Computed values

According to r²SCAN+rVV10, KTaS3 in P63mc has a density of 4.23 g/cm³ and a cohesive energy of 4.97 eV/atom. According to DFT (PBE), RbPbBr3 in Pnma has a density of 4.65 g/cm³, an energy above competing phases of -15 meV/atom and a cohesive energy of 2.87 eV/atom. According to r²SCAN+rVV10, Ba2InBr5 in I4/mcm has a density of 4.83 g/cm³, an energy above competing phases of 72 meV/atom and a cohesive energy of 3.84 eV/atom. According to DFT (r2SCAN), NaTaWS4 in P2/m (spin polarization neglected) has a density of 6.66 g/cm³ and a cohesive energy of 5.25 eV/atom. At the DFT (PBE) level, La2O2(CN2) (lanthanum dioxymonocyanamide) in P-3m1 shows a density of 4.94 g/cm³, an energy above competing phases of -81 meV/atom and a cohesive energy of 6.85 eV/atom. According to DFT (r2SCAN), Cs2H17 in Pmm2 has a density of 1.22 g/cm³, an energy above competing phases of 16 meV/atom and a cohesive energy of 2.20 eV/atom. According to DFT (r2SCAN), FeAl in Pm-3m (no spin) has a density of 5.99 g/cm³, a cohesive energy of 4.20 eV/atom and a states at Fermi level of 1.362 per eV per atom. As measured, FeAl (Pm-3m) has a density of 5.6 g/cm³. At the DFT (r2SCAN) level, Cu2ZnGeTe4 in Pmn21 shows a density of 5.92 g/cm³, an energy above competing phases of 16 meV/atom and a cohesive energy of 3.00 eV/atom. When Cu2ZnGeTe4 (stannite, I-42m) is measured, the density is 6.067 g/cm³ (300 K, X-ray).